{"formula": "Cu2NiSe3", "sg": "P-6m2, #187", "xc": "PBE", "density of states within about 0.4 eV of the Fermi level [states/eV per atom]": 0.665, "spin polarisation near the Fermi level [%]": -15.24, "largest spin moment on one atom [μB]": 0.408}
{"formula": "Ba2CaNb3O9", "sg": "Cmmm", "case": "+2% uniaxial strain along [100]", "xc": "PBE", "density of states within about 0.4 eV of the Fermi level [states/eV per atom]": 0.237}
{"formula": "Nb2S5", "sg": "Pmm2", "xc": "revTPSS", "density of states within about 0.4 eV of the Fermi level [states/eV per atom]": 0.361}
{"formula": "ReMoO6", "sg": "Cmmm, #65", "case": "+1.5% (100) biaxial strain", "xc": "r2SCAN", "remark": "doubtful", "density of states within about 0.4 eV of the Fermi level [states/eV per atom]": 0.218}
{"formula": "WTi3O8", "sg": "P2/m, #10", "xc": "r2SCAN", "remark": "doubtful", "density of states within about 0.4 eV of the Fermi level [states/eV per atom]": 0.388}
{"formula": "Pd6Si2Ge", "sg": "P3, #143", "xc": "PW91", "density of states within about 0.4 eV of the Fermi level [states/eV per atom]": 0.206}
{"formula": "HfZr2TiSi4", "sg": "Pm", "case": "-3% biaxial strain in the (001) plane, other dimensions held", "xc": "PBE", "remark": "doubtful: the average over energy may be far from the value at the Fermi level itself, and can even change the other way", "density of states within about 0.4 eV of the Fermi level [states/eV per atom]": 0.322}
{"formula": "ZrSi5C3Ge3", "sg": "P3m1, #156", "xc": "LDA", "density of states within about 0.4 eV of the Fermi level [states/eV per atom]": 0.247}